Computed values

RbTlS (space group R3m, no. 160) by PBEsol on HSE06 bands + spin-orbit coupling → 300 K electron mobility averaged over x, y and z 76.50 cm²/Vs, basal-plane component of the electron mobility tensor at 300 K 78.24 cm²/Vs, electron mobility parallel to c at 300 K 73.03 cm²/Vs